First-principles data

Compound; Theory; Remark; ΔE‡ from the separately adsorbed reactants [eV]
step in which adsorbed NiCl2 and adsorbed Zn react to give adsorbed NiCl and adsorbed ZnCl on Ni(111); optB88-vdW//rev-vdW-DF2; "the same calculation in rev-vdW-DF2 missed its lab check; close to its periodic image, so may depend on the cell's size"; 0.47